DFT results

compound	space group	system	theory	remark	result
Br₂O₅Sb₄	P2₁/c	window: 120 400	rev-vdW-DF2	-	wavenumber of the most intense Raman band in the 120–400 cm⁻¹ region 252 1/cm; highest zone-centre vibrational wavenumber excluding the longitudinal-optical (LO) shift 788 1/cm
Ca₄O₉Sb₂	P-3c1	-	DFT (r2SCAN)	with a line 85% as strong at 375 cm⁻¹	wavenumber of the most intense Raman band in the 120–400 cm⁻¹ region 243 1/cm
Ti3SnO8	P2	window: 120 400	DFT (PBEsol)	-	wavenumber of the most intense Raman band in the 120–400 cm⁻¹ region 307 1/cm; scattering efficiency S of the strongest band at Raman shifts from 120 to 400 cm⁻¹ 477.1 10⁻⁹ per cm and steradian; total Raman scattering efficiency in the 120–400 cm⁻¹ range (excluding LO modes) 1989.0 10⁻⁹ per cm and steradian; Raman area ratio A_peak/A_total (strongest peak within 120–400 cm⁻¹ over full spectrum) 13 %; highest zone-centre vibrational wavenumber excluding the longitudinal-optical (LO) shift 784 1/cm
CsF₇Sb₂	C2/c	window: 120 400	DFT (r2SCAN)	-	wavenumber of the most intense Raman band in the 120–400 cm⁻¹ region 302 1/cm; scattering efficiency S of the strongest band at Raman shifts from 120 to 400 cm⁻¹ 13.1 10⁻⁹ per cm and steradian; total Raman scattering efficiency in the 120–400 cm⁻¹ range (excluding LO modes) 52.8 10⁻⁹ per cm and steradian; Raman area ratio A_peak/A_total (strongest peak within 120–400 cm⁻¹ over full spectrum) 4 %; highest zone-centre vibrational wavenumber excluding the longitudinal-optical (LO) shift 561 1/cm
Ti3SiO8	I-42m	-	DFT (r2SCAN)	with a line 69% as strong at 363 cm⁻¹	wavenumber of the most intense Raman band in the 120–400 cm⁻¹ region 383 1/cm
LuO₆Sb₃	R-3	-	DFT (r2SCAN)	with a line 97% as strong at 264 cm⁻¹	wavenumber of the most intense Raman band in the 120–400 cm⁻¹ region 342 1/cm
yttrium oxyselenide (Y₂O₂Se)	P-3m1	-	r2SCAN+rVV10	with a line 70% as strong at 258 cm⁻¹	wavenumber of the most intense Raman band in the 120–400 cm⁻¹ region 141 1/cm
monoclinic ErLiO₂	-	-	DFT (r2SCAN)	with a line 99% as strong at 396 cm⁻¹	wavenumber of the most intense Raman band in the 120–400 cm⁻¹ region 185 1/cm
SnC2O4	C2/c	-	r2SCAN+rVV10	with a line 79% as strong at 139 cm⁻¹	wavenumber of the most intense Raman band in the 120–400 cm⁻¹ region 245 1/cm